Task: estimate the PBE+D3(BJ) result for ZrSSe (C2/m) (in the SnSSe lattice).
Answer: harmonic mean of the directional hole effective masses 0.347 m_e

Task: estimate the revTPSS result for Sn4ZnCuO10 (Amm2).
Answer: harmonic mean of the directional hole effective masses 3.497 m_e and maximum site-projected spin moment 0.641 μ_B

Task: estimate the rev-vdW-DF2 result for W4S3Se4Te (Cm) (+0.8% [010] uniaxial strain).
Answer: harmonic mean of the directional hole effective masses 0.907 m_e, strain energy per atom 0.714 meV per atom and uniaxial stress σ (positive in tension) 1.470 GPa

Q: What does DFT (PBEsol) give for InGaN2 (Cm) (-2.25% biaxial strain in the (010) plane, other dimensions held)?
A: The harmonic mean of the directional hole effective masses is 0.247 m_e, the strain energy per atom is 16.93 meV per atom and the direction-averaged in-plane stress σip (positive for tension) is -9.223 GPa.